Simulation summary

At the r2SCAN+rVV10 level, substitutional Fe on the Sb site in α-diantimony tritelluride shows a closest iron–tellurium distance, charge state 0 of 2.74 Å, a displacement of Fe from the lattice site in charge state 0 of 0.16 Å, a closest iron–tellurium distance, charge state -1 of 2.73 Å and a displacement of Fe from the lattice site in charge state -1 of 0.15 Å.
According to r2SCAN+rVV10//rev-vdW-DF2, *SiF<sub>3</sub>I → *SiF<sub>2</sub>I + *F on C54-TiSi<sub>2</sub>(111) (Si-terminated) (remark: not checked against measurements) has a ΔE of reaction with adsorbates at infinite separation of -0.23 eV.
According to r2SCAN+rVV10, a surface O atom (bonded to Zn and 2 Ga; 0.9 Å below the surface's top heavy atom) of bare a-InGaZnO<sub>4</sub> (remark: one small patch, and a learned potential made the glass) has a length of the O–Zn bond of 1.82 Å, a shortest O-Ga bond distance of 1.86 Å and a distance from O to its farthest bonded Ga neighbor of 1.89 Å.
At the r2SCAN+rVV10 level, a C atom (in CO; bonded to O, and to 3 Pt of the surface) of the adsorbed product of the step Ru(dmbd)(CO)3 → Ru(dmbd)(CO)2* + CO* (dmbd = 2,3-dimethylbutadiene) on bare Pt(111) surface (coverage 0.94 × 10¹⁴ cm⁻²) (remark: the program warned about the relaxation's electronic state; the product may have lower forms) shows a length of the C–O bond of 1.19 Å, a minimum adsorbate–substrate bond length d(C–Pt) of 2.07 Å, a d<sub>max</sub>(C–Pt_surf) of 2.09 Å and a vertical distance above the highest heavy atom of the adsorbate-free surface of 1.4 Å.